Simulation summary

crystal, system, theory, remark, result
"nitrogen incorporated in place of oxygen in an amorphous oxide of In, Ga and Zn in the atomic ratio 1:1:4", "oxygen site, original nearest neighbors: Ga 1.82 Å, Zn 1.90 Å, Zn 1.94 Å", HISS, "a learned potential made the glass; not checked against measurements, and a related check on crystals missed; a single hole may be bound too weakly; one site in one model", transition level below conduction band (+1/0) 1.40 eV; transition level below conduction band (0/-1) 0.64 eV; transition level above valence band (+1/0) 1.88 eV; transition level above valence band (0/-1) 2.63 eV
α-cristobalite SiO2(101) with 4.9 single silanols per nm², "O atom (in Cl3GeH2HfO3; bonded to H and Ge; accepting an H bond from O, donating an H bond to O; one of 2 alike) of the adsorbed product of the step Ge-O-H* + HfCl4 → Ge-O-HfCl3* + HCl (earlier: GeCl4 binds at O-H and loses Cl as HCl, then H2O replaces the grafted group's Cl with OH, releasing HCl (three times)), coverage 0.61 per nm²", PBEsol ΔSCF on r2SCAN+rVV10 geometries, "its lab check passed, but had no case like this; the product may have lower forms", "core-level O 1s binding energy (from the vacuum level of the adsorbate-free surface, calibrated to one measured line) 537.86 eV; core-level O 1s binding-energy shift (relative to the substrate's own line) -0.08 eV"
HI/TiN(100) with mixed N/Ti termination, -, rev-vdW-DF2, -, shortest bond from adsorbate I to surface Ti 3.23 Å; I-H bond length within the adsorbate 1.65 Å
gaseous AlEt3(C2H4), -, PBE0-D3(BJ), -, shortest Al-C distance (centre to ligand) 1.986 Å; longest Al-C distance (centre to ligand) 2.609 Å; intrinsic atomic orbital charge on the central Al 1.04 e; Bader charge on the central Al 2.29 e
a single Cu adatom on bare NiAl(110), -, r2SCAN+rVV10, this method missed its lab check on metal adatoms, adsorption energy from the free atom (negative if bound) -3.464 eV
loss of C2H5* from Zn(C2H5)* to leave Zn* on the W(110) facet, -, rev-vdW-DF2, this method missed its lab check, activation barrier from the adsorbed reactant 0.22 eV
reaction Mo((CH3)3CN)2* → Mo(CH3C(CH2)(CH3)N)((CH3)3CN)* + H* on Mo(321), -, rev-vdW-DF2, -, C-H distance in the transition state (breaking bond) 1.54 Å; magnitude of the transition state's imaginary frequency (rigid slab) 918 cm-1; net Bader charge on the adsorbate in the transition state -1.62 e; zero-point correction to the forward barrier -0.15 eV
Mo + Sn system (two neutral atoms in free space), "unrestricted formalism, lowest electronic state obtained", scalar-relativistic ωB97M-V, unlike r2SCAN's, net number of unpaired spins (0.4 Å apart) 2; net number of unpaired spins (0.45 Å apart) 2; net number of unpaired spins (1.4 Å apart) 0.00; net number of unpaired spins (1.5 Å apart) 2
non-crystalline In-Zn oxide of metal composition In:Zn = 2:1, "O atom (bonded to 2 In and 2 Zn; 3.05 Å from the defect) at an O vacancy holding one H (charge +1; as H on metal; the missing O was bonded to 2 In and 2 Zn; nearest metals In at 2.1 Å, Zn at 2.2 Å, Zn at 2.6 Å, In at 2.6 Å and Zn at 3.3 Å)", HSE06 on r2SCAN geometries, such values missed their lab check; a learned potential made the glass, quadrupole coupling C_Q of ¹⁷O 2.77 MHz
the reaction 3 Ir(acac)(CO)2(g) + 5 SiH3N(CH3)2(g) → Ir3Si5(s) + 3 CH3C(O)CHCCH2(g) + 2 CH3NCH2(g) + 3 HCN(g) + 9 CO(g) + 35/2 H2(g), acac: acetylacetonate, rev-vdW-DF2, "this method missed its lab check, putting depositions too far uphill", electronic reaction energy 19.31 eV; reaction free energy with each gas at 1 bar (200 °C) -1.27 eV; reaction free energy with each gas at 1 bar (300 °C) -4.82 eV; reaction free energy with each gas at 1 bar (400 °C) -8.39 eV
dissociative electron capture by gaseous W(O)H to give WH⁻ and atomic oxygen, -, CCSD(T)//ωB97X-D3(BJ), not checked against measurements; some of this molecule's thresholds have a large triples correction, thermochemical threshold energy at 0 K 6.16 eV
gaseous GaCl(NMe2)2⁺, "doublet, cation of: chlorobis(dimethylamido)gallium", ωB97X-D3(BJ), -, zero-point energy 4.505 eV
diamond cubic silicon, "defect pair of a B substitutional and an Al substitutional, charge -1, spin 1/2, about C3v symmetry, nucleus: Si with 3 Si at 2.34 to 2.37 Å and 1 Al at 2.46 Å, 3.99 Å from the atom with the most spin, mean of 3 alike", PBEsol on HSE06 geometries, probably depends on the cell's size; the isotropic part lacks core polarization, isotropic ²⁹Si hyperfine coupling a -2.61 MHz; axial ²⁹Si hyperfine coupling b (A∥ = a + 2b) -1.84 MHz
low-density a-InGaZnO4 (ρ = 4.75 g/cm³), "In atom (bonded to 6 O; 3.32 Å from the defect) at interstitial H (charge -1; as H on metal; nearest metals In at 1.9 Å, Zn at 1.9 Å, In at 2.3 Å, Ga at 3.1 Å and In at 3.3 Å)", r²SCAN, "not checked against measurements; a learned potential made the glass; usually not the lowest form at this charge; includes a lasting rearrangement of the glass; without the cell's charged background, about 0.2 eV higher per unit of positive charge; with the core hole its sign may differ", initial-state In 1s binding-energy shift (relative to its element's mean in the defect-free film) -0.15 eV; initial-state In 1s binding-energy shift (relative to the same atom without the defect) 0.05 eV
4H-SiC(000-1) with single-bilayer steps and hydrogen passivation everywhere but the reaction site, "reaction C3H8(g) → CH(CH3)2* + H* (dissociative adsorption) at two neighbouring atoms of a step's edge (bare Si and bare Si), 2.62 nm² simulation cell", r2SCAN+rVV10, this method missed its lab check on barriers; a spin crossing wasn't calculated; a structure isn't fully relaxed; its electronic state is in doubt, transition-state energy (relative to the separated reactants) 0.70 eV
elementary step CH2C(O)CH2O* + * → CH2C(O)CHO* + H* on Cu(111), -, r2SCAN+rVV10//rev-vdW-DF2, the same calculation in rev-vdW-DF2 missed its lab check, activation barrier from the adsorbed reactant 1.08 eV